Simulation summary

Formula; Symmetry; System; Method; Remark; Result
isolated neutral Tc–Hg atom pair; -; lowest electronic state found, classical scattering by the repulsive part of the potential, by centre-of-mass energy; scalar-relativistic LDA; not checked against measurements; "transport cross-section σtr at E = 100 eV 5.38 Å²; transport cross-section σtr at E = 300 eV 3.49 Å²; transport cross-section σtr at E = 1000 eV 2.05 Å²; transport cross-section σtr at E = 3000 eV 1.15 Å²"
amorphous 1:1:2 indium-gallium-zinc oxide; -; Ga atom (bonded to 4 O at 1.85 to 1.92 Å), defect-free, quenched sample 3; r²SCAN; "such values missed their lab check; a learned potential made the glass"; "⁷¹Ga NMR quadrupolar coupling parameter C_Q 17.4 MHz; quadrupolar asymmetry 0.52"
HfF4/Si(100)-(2×1)-H (one H bonded to each dimer atom); -; coverage 0.85 per nm², intact; rev-vdW-DF2//r2SCAN+rVV10; not checked against measurements; adsorption energy, negative when adsorption is favourable -0.45 eV
Si2N2O; Cmc21; O on N's site, charge -1; r²SCAN; such values missed their lab check; "initial-state O 1s BE shift vs. pristine bulk (one atom, 0.6 Å from defect center) -1.70 eV; initial-state O 1s BE shift vs. pristine bulk (one atom, 2.5 Å from defect center) -1.22 eV; initial-state N 1s BE shift vs. pristine bulk (one atom, 2.6 Å from defect center) -0.89 eV; mean initial-state N 1s binding energy shift of 2 atoms at 2.7 Å from the defect centre, relative to the pristine crystal -0.56 eV; initial-state O 1s BE shift vs. pristine bulk (one atom, 2.9 Å from defect center) -0.89 eV; N 1s binding energy shift from the defect-free crystal in the initial-state approximation, for one atom 3.1 Å from the defect centre (lower value of 2 site types at this distance) -1.20 eV"